GGA-PBEsol gives the (21-30) surface of BaNbS3 (space group P63/mmc) a surface energy σ of 0.32 J m-2.
r²SCAN predicts that Sc4Pd3Cu (space group P4/mmm) has a volumetric mass density of 6.62 g/cm^3, an energy above the convex hull of competing phases of -1 meV/atom, an energy of cohesion of 4.79 eV per atom and a DOS at the Fermi level of 0.58 per eV per atom.
r2SCAN+rVV10 gives Y5Pt3 (space group P63/mcm) an E_form of -1.03 eV per atom.
GGA-PBEsol gives the ordered ThSb₀.₅P₀.₅(101̄4) surface (space group No. 166) a surface energy σ of 0.89 J m-2.
r²SCAN gives a H interstitial defect (Hᵢ) in ScMg₁₂ (space group No. 139) an E_b of one added H atom of 0.17 eV, a V(host + one H atom) − V(host) of 1.1 Å^3 and a Δμ_tot of the cell upon incorporation of a single H atom of 0.00 μB.
GW (G0W0@r2SCAN) gives BiAl₂Se₄ (space group No. 126) (start: r²SCAN) a theoretical band gap of 3.42 eV.
the study of a defect (r2SCAN+rVV10, against HSE06's band edges) gives a K interstitial defect (Kᵢ) in In₇Te₁₀ (space group No. 155) a defect formation energy at mid-gap under the most favorable growth conditions of 0.21 eV and a formation energy of the interstitial with the Fermi level at midgap, referenced to the pure element of -2.08 eV.
r²SCAN predicts that CuIn2AsTe2 (space group Cc) has a magnetic moment per atom of 0.00 μ_B/atom.
the study of a defect (r2SCAN, against HSE06's band edges) gives interstitial Cl in Cu2CdSnSe2S2 (space group C2) a defect formation energy at mid-gap under the most favorable growth conditions of 2.68 eV and a formation energy of the interstitial with the Fermi level at midgap, referenced to the pure element of 1.20 eV.
r2SCAN+rVV10 predicts that In₄SbS₃ (space group No. 139) has a mean atomic volume of 23.4 A^3/atom.
r²SCAN predicts that W₂As₃ (space group No. 12) has a mean atomic volume of 17.5 A^3/atom.
r²SCAN gives Ba₂NdBiO₆ (space group No. 12) a volumetric mass density of 7.19 g/cm^3 and an energy above the convex hull of competing phases of -69 meV/atom.